DFT results

formula & symmetry & method & result \\
\hline
trigonal Ir$_{7}$GeSi & P3m1, trigonal & MACE-MPA-0 (machine-learned potential) & ΔH$_{f}$ 0.04 eV atom⁻¹ \\
ZrSiO4 & Imm2 & DFT (PBE) & longest center-to-vertex distance in the Si coordination polyhedron 1.636 Å \\